DFT results

At the r2SCAN with a full core hole level, an O atom (neighbours Ga at 1.83 Å (which has 4 O), Ga at 1.87 Å (5 O), Ga at 2.19 Å (5 O)) in glassy Ga2O3 (defect-free, quenched sample 3, 1 eV broadening, energy scale calibrated to ZnO's measured peak) (remark: such values missed their lab check; a learned potential made the glass) shows an O K-edge XAS peak position (5th of 6 peaks) of 545.4 eV and an O K-edge XAS peak position (6th of 6 peaks) of 547.3 eV.

According to r2SCAN with a full core hole, an O atom (neighbours In at 2.06 Å (which has 6 O), In at 2.07 Å (5 O), In at 2.09 Å (5 O)) in melt-quenched amorphous InGaZnO4 (quench rate 3 K/ps) (defect-free, quenched sample 2, 1 eV broadening, energy scale calibrated to ZnO's measured peak) (remark: such values missed their lab check; a learned potential made the glass) has an O K-edge XAS peak position (5th of 5 peaks) of 545.3 eV.

At the LAK with a full core hole on r2SCAN geometries level, an O atom (neighbours Ga at 1.85 Å (which has 4 O), In at 2.16 Å (6 O), In at 2.16 Å (5 O); 2.09 Å from the defect) at an O vacancy (charge +2; the missing O was bonded to 2 In and 1 Ga; nearest metals In at 2.1 Å, In at 2.2 Å, Ga at 2.2 Å, In at 3.2 Å and In at 3.9 Å) in a-In–Ga–Zn–O with cation ratio In:Ga:Zn = 4:1:1 (1 eV broadening, energy scale calibrated to ZnO's measured peak) (remark: such values missed their lab check; a learned potential made the glass) shows an O K-edge XAS peak position (5th of 5 peaks) of 545.4 eV.

According to LAK with a full core hole on r2SCAN geometries, an O atom (neighbours Zn at 2.06 Å (which has 4 O), In at 2.14 Å (6 O), In at 2.15 Å (6 O), In at 2.20 Å (5 O)) in a-In–Ga–Zn–O with cation ratio In:Ga:Zn = 4:2:3 (defect-free, quenched sample 1, 1 eV broadening, energy scale calibrated to ZnO's measured peak) (remark: such values missed their lab check; a learned potential made the glass) has an O K-edge XAS peak position (5th of 5 peaks) of 544.4 eV.

According to r2SCAN with half a core hole, an O atom (neighbours Zn at 1.96 Å (which has 4 O), Zn at 1.99 Å (4 O), In at 2.05 Å (5 O); 3.53 Å from the defect) at an O vacancy (charge 0; the missing O was bonded to 2 In and 1 Ga; nearest metals Ga at 1.5 Å, In at 1.8 Å, Zn at 3.2 Å, In at 3.3 Å and Zn at 3.4 Å) in amorphous In-Ga-Zn oxide (In:Ga:Zn = 5:1:6) (1 eV broadening, energy scale calibrated to ZnO's measured peak) (remark: such values missed their lab check; a learned potential made the glass; includes a lasting rearrangement of the glass) has an O K-edge XAS peak position (5th of 5 peaks) of 544.8 eV.

According to r2SCAN with half a core hole, an O atom (neighbours Zn at 1.92 Å (which has 4 O), In at 2.07 Å (6 O), In at 2.11 Å (6 O)) in a-In–Ga–Zn–O with cation ratio In:Ga:Zn = 10:1:1 (defect-free, quenched sample 3, 1 eV broadening, energy scale calibrated to ZnO's measured peak) (remark: such values missed their lab check; a learned potential made the glass) has an O K-edge XAS peak position (5th of 5 peaks) of 543.2 eV.

According to LAK with a full core hole on r2SCAN geometries, an O atom (neighbours Ga at 1.84 Å (which has 4 O), Ga at 1.93 Å (5 O), Zn at 2.04 Å (5 O)) in a-In–Ga–Zn–O with cation ratio In:Ga:Zn = 1:3:2 (defect-free, quenched sample 1, 1 eV broadening, energy scale calibrated to ZnO's measured peak) (remark: such values missed their lab check; a learned potential made the glass) has an O K-edge XAS peak position (5th of 5 peaks) of 543.5 eV.

According to LAK with a full core hole on r2SCAN geometries, an O atom (neighbours Zn at 2.01 Å (which has 4 O), In at 2.10 Å (5 O), Zn at 2.10 Å (5 O), In at 2.17 Å (5 O)) in a-In–Ga–Zn–O with cation ratio In:Ga:Zn = 1:1:4 (defect-free, quenched sample 3, 1 eV broadening, energy scale calibrated to ZnO's measured peak) (remark: such values missed their lab check; a learned potential made the glass) has an O K-edge XAS peak position (5th of 5 peaks) of 544.9 eV.

According to LAK with a full core hole on r2SCAN geometries, an O atom (neighbours In at 2.06 Å (which has 4 O), In at 2.21 Å (4 O), In at 2.24 Å (5 O); 2.84 Å from the defect) at an O vacancy (charge 0; the missing O was bonded to 3 In; nearest metals In at 1.7 Å, In at 2.0 Å, In at 2.6 Å, In at 3.8 Å and In at 3.8 Å) in glassy In2O3 (1 eV broadening, energy scale calibrated to ZnO's measured peak) (remark: such values missed their lab check; a learned potential made the glass; it may ionize in a larger cell) has an O K-edge XAS peak position (5th of 6 peaks) of 542.5 eV and an O K-edge XAS peak position (6th of 6 peaks) of 546.7 eV.

At the r2SCAN with a full core hole level, an O atom (neighbours Zn at 2.02 Å (which has 4 O), Zn at 2.04 Å (4 O), In at 2.18 Å (5 O), In at 2.21 Å (6 O)) in amorphous In-Ga-Zn oxide (In:Ga:Zn = 5:1:3) (defect-free, quenched sample 3, 1 eV broadening, energy scale calibrated to ZnO's measured peak) (remark: such values missed their lab check; a learned potential made the glass) shows an O K-edge XAS peak position (5th of 5 peaks) of 547.2 eV.

According to LAK with a full core hole on r2SCAN geometries, an O atom (neighbours Ga at 1.82 Å (which has 4 O), Zn at 1.90 Å (4 O), Ga at 2.06 Å (5 O)) in a-In–Ga–Zn–O with cation ratio In:Ga:Zn = 1:3:6 (defect-free, quenched sample 3, 1 eV broadening, energy scale calibrated to ZnO's measured peak) (remark: such values missed their lab check; a learned potential made the glass) has an O K-edge XAS peak position (5th of 5 peaks) of 544.0 eV.

At the r2SCAN with half a core hole level, an O atom (neighbours Ga at 1.86 Å (which has 5 O), Zn at 1.91 Å (4 O), In at 2.06 Å (5 O); 2.53 Å from the defect) at an O vacancy (charge +2; the missing O was bonded to 1 In and 2 Ga; nearest metals In at 1.8 Å, Ga at 1.9 Å, Ga at 2.2 Å, Ga at 3.5 Å and Zn at 3.7 Å) in amorphous In-Ga-Zn oxide (In:Ga:Zn = 1:2:1) (1 eV broadening, energy scale calibrated to ZnO's measured peak) (remark: such values missed their lab check; a learned potential made the glass; includes a lasting rearrangement of the glass) shows an O K-edge XAS peak position (5th of 6 peaks) of 543.7 eV and an O K-edge XAS peak position (6th of 6 peaks) of 547.2 eV.